1. Ge$_5$C$_3$ (space group P$\bar{4}$3m), -1% axial strain in the [001] direction: GFN1-xTB (tight binding) volume 15.3 Å³ per atom
2. Li$_6$CS (space group P$\bar{6}$m2): DFT (PBE) density of states within about 0.2 eV of the Fermi level 0.104 states/eV per atom
3. HfZrSn2S8 (space group C2/m): DFT (r2SCAN) formation energy -1.09 eV per atom
4. K$_2$TeCl$_6$ (space group P2$_1$/c): DFT (PBEsol) mean electron effective mass 1.06 electron masses